Simulation summary

ωB97M-V//r²SCAN+rVV10 predicts that CF3COOH adsorbed on α-cristobalite SiO2(101) with 2.4 OSiMe3 and 2.4 OH per nm² (coverage 0.61 per nm², reacted: C3H4O2F3 (with CH3 from the surface, on Si)) (remark: not checked against measurements; one of several forms of this termination; other products may be lower) has a reaction energy for chemisorption from the gas, with reaction at the surface (negative = exothermic) of -1.79 eV.
ωB97M-V//ωB97X-D3(BJ) gives the gas-phase reaction HfI4 + SiH(OSiH3)3 → Hf(Si(OSiH3)3)I3 + HI (second reactant: a molecular model of a hydride; surface modeled: silica) (remark: not checked against measurements; the saddle lies below the separated products; another of the model's groups binds in the highest saddle, which may lie too low) a singlet TS enthalpy relative to isolated reactants (T = 298 K) of 176.2 kJ mol⁻¹.
rev-vdW-DF2 gives CH$_{2}$NH adspecies on the Si termination of NiSi$_{2}$(111) a ΔE$_{ZPE}$,ads of 0.06 eV, a q$_{Bader}$(ads) of -1.23 e, an adsorption-induced work function change at a coverage of one adsorbate per 1.15 nm² of -0.33 eV and a highest adsorbate normal-mode frequency (harmonic approximation) of 3435 1/cm.
HSE06 predicts that the $\mathrm{P_{Ga}}$ defect in zinc-blende GaAs (space group F$\bar{4}$3m, cubic) (charge +1, spin 1/2, about C3v symmetry, nucleus: P with 4 As at 2.42 to 2.46 Å, part of the defect, 2.46 Å from the atom with the most spin) has a ∫(ρ↑ − ρ↓) dV over the atom's Voronoi cell of 0.084 electrons, a s contribution to the site's PAW-sphere spin magnetisation of 0.128 electrons, a p-orbital spin population in the atom's PAW sphere of -0.024 electrons and an atomic d spin population ρ$_{d}$ (PAW sphere) of 0.001 electrons.
rev-vdW-DF2 predicts that an ordered monolayer of the carboxylic acid C13H26O2 (R-COOH → RCOO* + H*, R = dodecyl, H* on a surface anion) on adsorbate-free monoclinic ZrO$_{2}$($\bar{1}$11) surface (areal density 4.51 nm⁻², 2-molecule supercell) (remark: this kind of calculation missed its lab check) has a molecular layer thickness, taken as the vertical distance from the uncoated surface's top atom to the layer's top atom, H not counted of 13.2 Å.
transition-state theory on rev-vdW-DF2//r²SCAN+rVV10 predicts that the reaction O-H* + Hf(NMe2)4 → O-Hf(NMe2)3* + HNMe2 (Hf(NMe2)4 = tetrakis(dimethylamido)hafnium) at a full inhibitor layer of bis(dimethylamino)dimethylsilane (bound by SiMe2(NMe2)2 + H* → SiC4H12N* + C2H7N; 1.7 per nm²), less one molecule per cell, on amorphous HfO2 with 6.7 OH per nm² (1.19 nm² cell, gas at 10 Pa) (remark: not checked against measurements; one patch of a glass that a learned potential made; other bonds change too; with estimated vibrations) has a lg(r$_{net}$ / s⁻¹) per site, competing pathways excluded, T = 150 °C of 4.1, a lg(r$_{net}$ / s⁻¹) per site, competing pathways excluded, T = 250 °C of 4.1 and a lg(r$_{net}$ / s⁻¹) per site, competing pathways excluded, T = 350 °C of 3.8.
PBE0-D3(BJ) gives the gas-phase reaction Nb(NtBu)(NEt2)3 → Nb(NtBu)H(NEt2)2 + EtN=CHMe (remark: not checked against measurements; the saddle lies below the separated products) a one-step enthalpy of the transition state relative to the reactants at 298 K of 168.1 kJ mol⁻¹ and an entropy change from reactants to transition state at 298 K and 1 bar, one step of -19 J/(mol K).
ωB97M-V//ωB97X-D3(BJ) predicts that the gas-phase dissociation Mo(CO)5(OH2)⁺ → Mo(CO)5⁺ + H2O (remark: not checked against measurements; far from the other functionals) has an energy change on dissociation at 0 K of 1.46 eV.
transition-state theory on r²SCAN+rVV10 (no better than guessing on published processes) gives the initial uptake of tetrakis(dimethylamido)hafnium after the inhibitor (dimethylamino)trimethylsilane (100 Pa; a layer with a one-molecule gap in each cell wherever it stays) on clean (110) surface of tungsten in comparison with amorphous InGaZnO$_{4}$ bearing 6.9 OH per square nanometer (precursor pressure of 10 Pa) (remark: this method missed its lab check on sticking probabilities; first steps on ideal surfaces, not a film's selectivity; one patch of a glass that a learned potential made; the slab has a lower form; this approach missed its lab check on selectivity; uptake on InGaZnO4 may be too low; uptake on W(110) may be too high) an orders of magnitude by which uptake on W(110) is faster than on InGaZnO$_{4}$ at 150 °C of 13.4, an orders of magnitude by which uptake on W(110) is faster than on InGaZnO$_{4}$ at 250 °C of 12.9 and an orders of magnitude by which uptake on W(110) is faster than on InGaZnO$_{4}$ at 350 °C of 12.5.
rev-vdW-DF2//r²SCAN+rVV10 gives SiCl$_{4}$ on AlN(0001) terminated by a 3:1 mix of NH$_{2}$ and NH$_{3}$ on the top Al atoms (1.00 intact molecules per nm²) (remark: not checked against measurements; the slab has an unscreened polarization field; at best metastable, as a reacted form is lower in r2SCAN+rVV10) an E$_{ad}$ (negative values indicate attraction to the surface) of -0.35 eV.
LC-ωPBE-D3(BJ)/SMD//B3LYP-D4 gives F⁻-mediated splitting of GeF$_{3}$-SiH$_{3}$ (SiGe model cluster) at its Ge–Si bond under aqueous conditions (extra explicit waters: 3, etchant: 1 M, mechanism: associative) (remark: this method missed its lab check; ωB97M-V's barriers for Ge and SiGe are far above those from measured etch rates) a ΔG‡ at 25 °C (maximum rise in G from the reactants or any prior minimum) of 163.4 kJ mol⁻¹ and a log10 k (Eyring, per bond, k in s⁻¹, 25 °C, 1 M etchant) of -15.8.
ωB97M-V//PBE0-D3(BJ) gives the gas-phase reaction SbMe → Sb + Me a bond dissociation enthalpy, ΔH_298 of 209.7 kJ mol⁻¹, a Gibbs free energy change of the reaction at 298 K and 1 bar of 177 kJ mol⁻¹, a Gibbs free energy change of the reaction at 500 K and 1 bar of 154 kJ mol⁻¹ and a Gibbs free energy change of the reaction at 700 K and 1 bar of 130 kJ mol⁻¹.
transition-state theory on optB88-vdW//r²SCAN+rVV10 (no better than guessing on published processes) predicts that the initial uptake of HfCl4 after the inhibitor tris(dimethylamino)(methyl)silane (100 Pa; a layer with a one-molecule gap in each cell wherever it stays) on clean (111) surface of copper in comparison with amorphous SiO$_{2}$ bearing 4.1 OH per square nanometer (precursor pressure of 10 Pa) (remark: r2SCAN+rVV10 missed its lab check on sticking probabilities; first steps on ideal surfaces, not a film's selectivity; one patch of a glass that a learned potential made; the limits are for a further step that takes 1 s or no time; the slab has a lower form; this approach missed its lab check on selectivity; uptake on SiO2 may be too high) has a lower bound on log10(r$_{uptake}$ on Cu(111) / r$_{uptake}$ on SiO$_{2}$) at 150 °C of -8.1, a lower bound on log10(r$_{uptake}$ on Cu(111) / r$_{uptake}$ on SiO$_{2}$) at 250 °C of -9.6, a lower bound on log10(r$_{uptake}$ on Cu(111) / r$_{uptake}$ on SiO$_{2}$) at 350 °C of -10.6, an upper bound on log10 of the uptake-rate ratio, Cu(111) to SiO$_{2}$, at 150 °C of 0.0, an upper bound on log10 of the uptake-rate ratio, Cu(111) to SiO$_{2}$, at 250 °C of 0.0 and an upper bound on log10 of the uptake-rate ratio, Cu(111) to SiO$_{2}$, at 350 °C of 0.0.
r²SCAN gives Al surface vacancy on Al$_{4}$Ca(101) (I4/mmm, Al-terminated) (unreconstructed surface, lowest-energy termination) (remark: not checked against measurements; this ideal face wouldn't be stable in equilibrium) a harmonic TST attempt frequency for the hop across [010] of 34 THz and an unstable-mode frequency at the saddle point, across [010] (magnitude) of 3.1 THz.
r²SCAN predicts that a Zn atom (bonded to 4 O; 2.39 Å from the defect) at an O vacancy holding one H (charge +1; as H on metal; the missing O was bonded to 3 Ga; nearest metals Ga at 1.9 Å, Ga at 2.3 Å, Ga at 2.3 Å, Zn at 2.5 Å and Ga at 3.4 Å) in amorphous oxide with a metal composition of In:Ga:Zn = 1:2:1 (remark: not checked against measurements; a learned potential made the glass; without the cell's charged background, about 0.2 eV higher per unit of positive charge; with the core hole its sign may differ) has a Zn 1s BE shift (initial state only) vs. mean Zn BE of the defect-free film of 0.16 eV and a Zn 1s binding energy shift in the initial-state approximation, relative to the same atom without the defect of 0.24 eV.
HSE06 predicts that an O vacancy near the interface of SiO$_{2}$ on Si$_{3}$N$_{4}$ (layer: amorphous Si$_{3}$N$_{4}$, distance from interface 1: 0.2 Å, bonded atoms: 2 Si) (remark: one site in one model; the defect moves or rebonds away from this site; this method missed its lab check) has an isotropic Si-29 hyperfine coupling constant of the atom with the largest spin density, charge state +1 of -1052.4 MHz.
TASK gives defect complex of an oxygen vacancy and an added nitrogen atom near the a-Al$_{2}$O$_{3}$/a-InGaZn$_{4}$O$_{7}$ heterointerface (at a depth of 6.4 Å in amorphous InGaZn$_{4}$O$_{7}$ from interface 1) (remark: one site in one model; the glass itself may hold the carrier; includes a wider rearrangement of the stack; the same calculation in HSE06 missed its lab check) an E(+3/+2) − E$_{V}$, with E$_{V}$ of amorphous InGaZn$_{4}$O$_{7}$ of 0.65 eV, an E(+2/+1) − E$_{V}$, with E$_{V}$ of amorphous InGaZn$_{4}$O$_{7}$ of 0.59 eV, an E(+2/-1) − E$_{V}$, with E$_{V}$ of amorphous InGaZn$_{4}$O$_{7}$ of 0.49 eV and an E(+1/-1) − E$_{V}$, with E$_{V}$ of amorphous InGaZn$_{4}$O$_{7}$ of 0.44 eV.
r²SCAN+rVV10 gives ZrO$_{2}$:Ti (Pca2₁, Ti on 6.25% of cation sites) ((111) film, -1% epitaxial strain, one Zr$_{30}$Ti$_{2}$O$_{64}$ SQS supercell) (remark: not checked against measurements) a cell parameter a of 5.239 Å, a unit-cell dimension along the b axis of 5.019 Å and a unit-cell parameter c of 5.048 Å.
optB88-vdW//r²SCAN+rVV10 predicts that the reaction MoCl5 → MoCl4* + Cl* at a full inhibitor layer of 2,2,6,6-tetramethyl-3,5-heptanedione (enol) (bound by Hthd → C11H19O2* + ½ H2; 1.3 per nm²), less one molecule per cell, on bare W(110) (1.48 nm² cell) (remark: not checked against measurements; an unconfirmed saddle) has an E$_{TS}$ relative to the separated reactants of -6.31 eV and a transition-state energy difference between the inhibited and uninhibited surfaces (inhibited − uninhibited, each at its best site) of -0.31 eV.
r²SCAN + T-matrix and Boltzmann transport gives the $\mathrm{Au_{Ga}}$ defect in ZnInGaO$_{4}$ (space group R3m, rhombohedral) (ordered supercell, charge state 0, isotropic average) (remark: this method missed its lab check; the real, disordered material conducts heat much less well) a lattice thermal conductivity κ$_{L}$ (300 K, 1e17 defects/cm³) of 24.7 W/(m·K), a k$_{L}$ (300 K, defect conc. 1e18 cm⁻³) of 24.5 W/(m·K), a κ$_{lat}$(300 K) at a defect concentration of 1×10¹⁹ cm⁻³ of 23.0 W/(m·K), a k$_{ph}$ (300 K, defect conc. 1e20 cm⁻³) of 17.3 W/(m·K) and a lattice thermal conductivity at room temperature for a defect concentration of 1 × 10²¹ cm⁻³ of 9.03 W/(m·K).
r²SCAN+rVV10 gives a 5-layer stack of WSe2 in AbA BaB AcA BaB AbA stacking (sites lettered from the bottom, anions in capitals) (remark: not checked against measurements) an E$_{CBM}$ at wave vector 0.53 × ΓK w.r.t. the vacuum above the top surface of -3.812 eV, a contribution of layer 1 from the bottom to the conduction band minimum of 12 %, a contribution of layer 2 from the bottom to the conduction band minimum of 26 %, a contribution of layer 3 from the bottom to the conduction band minimum of 23 %, a contribution of layer 4 from the bottom to the conduction band minimum of 26 % and a contribution of layer 5 from the bottom to the conduction band minimum of 12 %.
harmonic transition-state theory on rev-vdW-DF2 gives NH$_{3}$* + F* → NH$_{2}$* + HF* on Si-terminated C54-TiSi$_{2}$(111) (remark: this method missed its lab check on barriers) a common logarithm of the rate constant of the forward reaction in s⁻¹ per site, at 200 °C and unit coverages of 3.3, a common logarithm of the rate constant of the forward reaction in s⁻¹ per site, at 300 °C and unit coverages of 4.9, a common logarithm of the rate constant of the forward reaction in s⁻¹ per site, at 400 °C and unit coverages of 6.0 and a log10 of the reverse rate constant in s⁻¹ at 300 °C, per site at unit coverages of 10.6.
B2GP-PLYP-D3(BJ)//ωB97X-D3(BJ) predicts that e + OsO → Os+ + O- + e (ion-pair production, gas phase) (remark: not checked against measurements; a ground state's spin is unsure; lacks the spin-orbit correction) has an E$_{th}$ (thermochemical, 0 K) of 12.12 eV.
r²SCAN+rVV10 on rescaled rev-vdW-DF2 geometries predicts that substitutional B on one Si site 5.3 Å below the Si-terminated ZrSi$_{2}$(021) surface (axes c < a < b) (remark: the same calculation in rev-vdW-DF2 missed its lab check on pure metals) has an energy change on replacing one silicon atom with boron drawn from gaseous BH$_{3}$ less 3/2 H$_{2}$, the removed atom going to solid silicon of 0.90 eV.
r²SCAN+rVV10 gives the reaction Al* + 3 F* + TMEDA(g) → Al vacancy + AlF3(TMEDA)(g) (TMEDA = tetramethylethylenediamine) at a top Al atom (originally bonded to 5 F) on α-AlF$_{3}$(01$\bar{1}$2) at its fivefold-coordinated site (1.92 nm^2 surface supercell) (remark: not checked against measurements) an energy of the overall reaction per atom removed of 3.39 eV.
ωB97M-V/C-PCM//B3LYP-D4 predicts that the aqueous cleavage of the Si-H bond of Si(OSiH3)3-H (a cluster model of silicon's native oxide) by water (helped by NH3) (3 further explicit waters, etchant at 1 mol/L, associative path) (remark: this method missed its lab check) has a ΔG‡ at 25 °C (maximum rise in G from the reactants or any prior minimum) of 86.9 kJ mol⁻¹ and a log10 k (Eyring, per bond, k in s⁻¹, 25 °C, 1 M etchant) of -2.4.
rev-vdW-DF2 gives Cr on Se's site in free-standing monolayer 2H-MoSe2 (remark: not checked against measurements) a formation energy when neutral (from bcc Cr and solid Se) of 4.08 eV.
B2GP-PLYP-D3(BJ)//ωB97X-D3(BJ) predicts that the gas-phase electron-impact dissociative ionization P(OH) + e⁻ → OH⁺ + P + 2e⁻ (remark: not checked against measurements) has an E$_{th}$ (thermochemical, 0 K) of 16.63 eV.
transition-state theory on r²SCAN+rVV10 gives the reaction Si-CH3 + H2O → Si-OH + CH4 of one molecule with one Si-CH3 bond in amorphous carbon-doped silicon oxide (SiCOH) with a methyl/Si molar ratio of one third (represented by Si$_{30}$C$_{10}$O$_{55}$H$_{30}$) (attack at the Si of one SiO3C1 unit, 1.83 Å bond taken as typical, leaving C attached to 3 H and 1 Si at 110°, 111° and 111° to this bond) (remark: not checked against measurements; the glass is a bond-switching model; no tunnelling or back reaction) a log10 of the attempt frequency in s⁻¹ at 25 °C, including the zero-point energy factor of 12.9, a base-10 logarithm of the unimolecular rate constant in s⁻¹ for reaction of the pre-reactive complex at 400 °C of -4.3, a decadic logarithm of the rate in s⁻¹, normalised per bond, with the dissolved molecules in equilibrium with 1 bar of gas at 400 °C of -7.3, a log10 of the attempt frequency in s⁻¹ at 400 °C, including the zero-point energy factor of 11.8, a base-10 logarithm of the unimolecular rate constant in s⁻¹ for reaction of the pre-reactive complex at 900 °C of 2.2 and a decadic logarithm of the rate in s⁻¹, normalised per bond, with the dissolved molecules in equilibrium with 1 bar of gas at 900 °C of -1.9.
r²SCAN+rVV10 gives the etch step *RuO3 + *Cl → RuO3Cl(g) (the Ru is an adatom, and takes Cl from the terrace) on Ru(0001) with a terrace Cl coverage of 4.0 nm⁻² (1.01 nm^2 surface supercell) (remark: not checked against measurements; a structure isn't fully relaxed) a ΔE$_{reaction}$ (product adsorbed, most stable form found) of 0.67 eV.
PBE0-D3(BJ)/SMD//B3LYP-D4 gives H$_{3}$O⁺-mediated Si–O bond hydrolysis in Si(CH$_{3}$)(OH)$_{2}$–OSi(OH)$_{3}$ (low-k SiCOH cluster model) in aqueous solution (extra explicit waters: 3, etchant: 1 M, mechanism: associative) (remark: this method missed its lab check; the change with temperature is unreliable; probably too high, as the hydronium must stay beside the bond) a log10 k (Eyring, per bond, k in s⁻¹, 80 °C, 1 M etchant) of -3.7 and a log10 k (Eyring, per bond, k in s⁻¹, 160 °C, 1 M etchant) of -2.5.
a mean-field microkinetic model on optB88-vdW//rev-vdW-DF2 (worse than guessing on published processes) gives iridium thermal ALD on the Ir(211) surface by alternating Ir(CH$_{2}$CHCH$_{2}$)(CO)$_{3}$ and NH$_{3}$ pulses (doses: 10 Pa for 2 s then 100 Pa for 10 s, with 5 s purges) (remark: this model missed its lab check; every site acts as a step edge in the model; the precursor already loosens a ligand as it lands; the model has no sink for the precursor's carbon, so any that stays limits growth; no growth of Ir, with solid C favoured; that may be false, as this functional puts deposition too far uphill; a gap in growth may be false, as a full layer can jam in the model) a net GPC (Ir, 100 °C) of 0.024 atoms/nm².